DFT results

With r²SCAN, we obtain for Al3B2P3Sb2 in R3m (on the lattice of Al3B2P3As2) a mean nearest-neighbour distance of 2.170 Å.
Calculations on cubic Nb-Ir compound NbIr<sub>3</sub> in Pm-3m (under uniaxial strain of +3% in the [111] direction, other dimensions fixed) with r²SCAN yield a mean nearest-neighbour distance of 2.757 Å, a smallest first-neighbour distance of niobium of 2.757 Å and a largest Nb–ligand distance in the first coordination shell of 2.813 Å.
Calculations on BN in F-43m (+4.5% shear strain between [110] and [001]) with r²SCAN yield a mean nearest-neighbour distance of 1.534 Å, a smallest first-neighbour distance of nitrogen of 1.534 Å and a largest N–ligand distance in the first coordination shell of 1.598 Å.
With r²SCAN, we obtain for rhombohedral Y<sub>2</sub>ScAlO<sub>6</sub> (yttrium scandium aluminum oxide) in R-3 (at the lattice parameters of La<sub>2</sub>ScAlO<sub>6</sub>) a mean nearest-neighbour distance of 2.030 Å and an avg. NN distance at the Y site (3 neighbors) of 2.260 Å.
Calculations on orthorhombic Cu<sub>2</sub>SnTe<sub>3</sub> (copper tin telluride) in Imm2 (+1.6% biaxial strain parallel to (001), zero out-of-plane strain) with r²SCAN yield a mean nearest-neighbour distance of 2.639 Å, a smallest first-neighbour distance of tellurium of 2.601 Å and a largest Te–ligand distance in the first coordination shell of 2.889 Å.
With r²SCAN, we obtain for SnGe6Si in I-4 (+3% biaxial strain in the (001) plane, other dimensions held) a mean nearest-neighbour distance of 2.510 Å, a smallest first-neighbour distance of germanium of 2.477 Å and a largest Ge–ligand distance in the first coordination shell of 2.659 Å.
Calculations on tetragonal TiGeO<sub>4</sub> in I-4m2 (at the lattice parameters of TiSnO<sub>4</sub>) with r²SCAN yield a mean nearest-neighbour distance of 1.974 Å and an avg. NN distance at the Ge site (6 neighbors) of 1.976 Å.
With r²SCAN, we obtain for rhombohedral Ge<sub>5</sub>C<sub>3</sub> in R3m (at the lattice parameters of Si<sub>5</sub>C<sub>3</sub>) a mean nearest-neighbour distance of 1.875 Å and a mean first-shell distance ⟨R⟩ for the Ge site of 2.037 Å.
With r²SCAN, we obtain for trigonal Al<sub>3</sub>PAs<sub>2</sub> in P3m1 (under uniaxial strain of +2% in the [1-100] direction, other dimensions fixed) a mean nearest-neighbour distance of 2.423 Å, a smallest first-neighbour distance of arsenic of 2.453 Å and a largest As–ligand distance in the first coordination shell of 2.468 Å.
Calculations on rhombohedral CsLaS<sub>2</sub> (cesium lanthanum sulfide) in R-3m (at the lattice parameters of CsErS<sub>2</sub>) with GGA-PBEsol yield a mean nearest-neighbour distance of 2.935 Å and an avg. NN distance at the La site (6 neighbors) of 2.808 Å.
Calculations on cubic TiS2 in Fd-3m (+4.5% shear strain between [110] and [001]) with GGA-PBEsol yield a mean nearest-neighbour distance of 2.401 Å, a smallest first-neighbour distance of titanium of 2.392 Å and a largest Ti–ligand distance in the first coordination shell of 2.419 Å.
With r²SCAN, we obtain for δ′-NbN in P63/mmc (+1.5% uniaxial strain along [1-100], other dimensions held) a mean nearest-neighbour distance of 2.217 Å, a smallest first-neighbour distance of nitrogen of 2.217 Å and a largest N–ligand distance in the first coordination shell of 2.228 Å.
Calculations on tetragonal SrRuP (strontium ruthenium phosphide) in P4/nmm (-2.4% biaxial strain parallel to (001), zero out-of-plane strain) with r²SCAN yield a mean nearest-neighbour distance of 2.595 Å, a smallest first-neighbour distance of phosphorus of 2.309 Å and a largest P–ligand distance in the first coordination shell of 2.309 Å.
Calculations on GaAs (gallium arsenide) ([001]–[110] shear strain: +6.75%) with HSE yield a mean nearest-neighbour distance of 2.427 Å, a smallest first-neighbour distance of arsenic of 2.427 Å and a largest As–ligand distance in the first coordination shell of 2.501 Å.
With HSE, we obtain for trigonal HgZn<sub>2</sub>Te<sub>3</sub> (mercury zinc telluride) in P3m1 ([1-100]–[11-20] shear strain: +2.4%) a mean nearest-neighbour distance of 2.687 Å, a smallest first-neighbour distance of tellurium of 2.655 Å and a largest Te–ligand distance in the first coordination shell of 2.811 Å.
With r²SCAN, we obtain for tetragonal PbMgBiH (lead magnesium bismuth hydride) in P4/nmm (at the lattice parameters of BaMgBiH) a mean nearest-neighbour distance of 2.782 Å and an avg. NN distance at the Pb site (4 neighbors) of 2.536 Å.
Calculations on rhombohedral In<sub>3</sub>S (indium sulfide) in R-3m (at the lattice parameters of In<sub>3</sub>Se) with r²SCAN yield a mean nearest-neighbour distance of 2.941 Å and an avg. NN distance at the S site (6 neighbors) of 2.865 Å.
Calculations on L12 CrPd<sub>3</sub> (under uniaxial strain of -1.5% in the [001] direction, other dimensions fixed) with r²SCAN yield a mean nearest-neighbour distance of 2.733 Å, a smallest first-neighbour distance of palladium of 2.733 Å and a largest Pd–ligand distance in the first coordination shell of 2.753 Å.
Calculations on triclinic AgPbF<sub>6</sub> (silver lead fluoride) in P-1 (at the lattice parameters of AgSnF<sub>6</sub>) with GGA-PBEsol yield a mean nearest-neighbour distance of 2.061 Å and an avg. NN distance at the Pb site (6 neighbors) of 2.097 Å.
Calculations on InAl3P2As2 in R3m (+2% biaxial strain in the (0001) plane, other dimensions held) with r²SCAN yield a mean nearest-neighbour distance of 2.438 Å, a smallest first-neighbour distance of phosphorus of 2.370 Å and a largest P–ligand distance in the first coordination shell of 2.540 Å.
Calculations on HfZrSnSe6 in P312 (-1.5% biaxial strain in the (0001) plane, other dimensions held) with r2SCAN+D3(BJ) yield a mean nearest-neighbour distance of 2.670 Å, a smallest first-neighbour distance of zirconium of 2.686 Å and a largest Zr–ligand distance in the first coordination shell of 2.686 Å.
Calculations on trigonal Hf<sub>2</sub>O (hafnium oxide) in P-3m1 (at the lattice parameters of Ti<sub>2</sub>O) with r²SCAN yield a mean nearest-neighbour distance of 2.143 Å and an avg. NN distance at the Hf site (3 neighbors) of 2.143 Å.
Calculations on monoclinic Au<sub>6</sub>Bi<sub>3</sub>Te<sub>2</sub>Se in Cm (at the lattice parameters of Au<sub>6</sub>Sb<sub>3</sub>Te<sub>2</sub>Se) with GGA-PBEsol yield a mean nearest-neighbour distance of 2.710 Å and a mean first-shell distance ⟨R⟩ for the Bi site of 2.923 Å.
Calculations on tetragonal Au-Zn-Al compound AuZn<sub>2</sub>Al in I-4m2 (at the lattice parameters of CuZn<sub>2</sub>Al) with r²SCAN yield a mean nearest-neighbour distance of 2.684 Å and an avg. NN distance at the Au site (12 neighbors) of 2.685 Å.
With HSE, we obtain for Ba4CaTe5 in I4/mmm (on the lattice of Sr4CaTe5) a mean nearest-neighbour distance of 3.246 Å and an avg. NN distance at the Ba site (6 neighbors) of 3.335 Å.
Calculations on Ba2CaLaSb2 in P-4m2 (on the lattice of Ba2CaScSb2) with r²SCAN yield a mean nearest-neighbour distance of 3.389 Å and an avg. NN distance at the La site (8 neighbors) of 3.362 Å.
With r²SCAN, we obtain for hexagonal Ni<sub>2</sub>C (nickel carbide) in P-62m (remark: doubtful) a mean nearest-neighbour distance of 1.946 Å.
Calculations on orthorhombic La<sub>2</sub>PdSi<sub>3</sub> (lanthanum palladium silicide) in Pmm2 (+3% biaxial strain parallel to (001), zero out-of-plane strain) with r²SCAN yield a mean nearest-neighbour distance of 2.701 Å, a smallest first-neighbour distance of palladium of 2.413 Å and a largest Pd–ligand distance in the first coordination shell of 2.456 Å.
Calculations on orthorhombic GeSiO<sub>4</sub> in Cmmm ([001]–[100] shear strain: +1.5%) with r²SCAN yield a mean nearest-neighbour distance of 1.802 Å, a smallest first-neighbour distance of silicon of 1.794 Å and a largest Si–ligand distance in the first coordination shell of 1.795 Å.
With r2SCAN+D3(BJ), we obtain for 1T-TiTe<sub>2</sub> in P-3m1 (under uniaxial strain of +1.5% in the [1-100] direction, other dimensions fixed) a mean nearest-neighbour distance of 2.764 Å, a smallest first-neighbour distance of tellurium of 2.764 Å and a largest Te–ligand distance in the first coordination shell of 2.775 Å.
With HSE, we obtain for cubic Cd<sub>3</sub>ZnO<sub>4</sub> (cadmium zinc oxide) in P-43m (+1% biaxial strain parallel to (110), zero out-of-plane strain) a mean nearest-neighbour distance of 2.084 Å, a smallest first-neighbour distance of oxygen of 2.010 Å and a largest O–ligand distance in the first coordination shell of 2.208 Å.
With r²SCAN, we obtain for ilmenite-type MgGeO3 in R-3 (+1% uniaxial strain along [0001], other dimensions held) a mean nearest-neighbour distance of 1.901 Å, a smallest first-neighbour distance of magnesium of 2.024 Å and a largest Mg–ligand distance in the first coordination shell of 2.183 Å.